Computed values

V-Cr-Mn compound V4Cr2Mn3 in P-3m1 | r²SCAN | highest spin moment in any atom-centred sphere 2.75 μB
NaRuO4 in I41/a | r²SCAN | highest spin moment in any atom-centred sphere 0.35 μB
cesium silver cerium bromide (CsAgCeBr5) in C2/c | r²SCAN+U | highest spin moment in any atom-centred sphere 1.01 μB | average spin splitting within 1 eV below the valence band maximum 0.003 eV | avg. spin splitting (CBM to CBM + 1 eV) 0.005 eV | energy difference E_non-AM − E_AM between the most stable non-altermagnetic and altermagnetic orders 0.0 meV per magnetic atom
Nb-Cr-Ru compound Nb2Cr3Ru in P6_3/mmc | r²SCAN | highest spin moment in any atom-centred sphere 1.71 μB
barium gadolinium cobalt oxide (Ba2Gd2Co4O11) in P2/m | r²SCAN+U | highest spin moment in any atom-centred sphere 6.91 μB
zirconium iron silicide (ZrFe5Si3) in P4/mmm | r²SCAN | highest spin moment in any atom-centred sphere 2.57 μB
yttrium iron gallium carbide (Y2FeGaC) in P4/mmm | r²SCAN | highest spin moment in any atom-centred sphere 2.15 μB
V3Al in P4/mmm | r²SCAN | highest spin moment in any atom-centred sphere 1.54 μB
calcium manganese zirconium oxide (Ca2MnZrO6) in P2_1/c | r²SCAN+U | highest spin moment in any atom-centred sphere 2.60 μB | average spin splitting within 1 eV below the valence band maximum 0.022 eV | avg. spin splitting (CBM to CBM + 1 eV) 0.017 eV | energy difference E_non-AM − E_AM between the most stable non-altermagnetic and altermagnetic orders 0.1 meV per magnetic atom
Cr-Co-Zn compound CrCo2Zn2 in I4/mmm | r²SCAN | highest spin moment in any atom-centred sphere 1.37 μB
Ba-Co-Ga compound BaCo2Ga3 in Cmcm | r²SCAN | highest spin moment in any atom-centred sphere 1.54 μB | energy difference E_non-AM − E_AM between the most stable non-altermagnetic and altermagnetic orders -272 meV per magnetic atom
titanium vanadium sulfide (Ti2VS4) in C2/m | r²SCAN | highest spin moment in any atom-centred sphere 1.99 μB
Sr2YFe2GaO7 in Cc | r²SCAN+U | highest spin moment in any atom-centred sphere 3.28 μB | energy difference E_non-AM − E_AM between the most stable non-altermagnetic and altermagnetic orders -1.1 meV per magnetic atom
alpha-CrO(OH) in R3m | r²SCAN+U+rVV10 | highest spin moment in any atom-centred sphere 2.42 μB
Fr2MnPo2 in Ibam | r²SCAN+rVV10 | highest spin moment in any atom-centred sphere 4.40 μB
Ni-Au compound NiAu5 in Amm2 | r²SCAN | highest spin moment in any atom-centred sphere 0.76 μB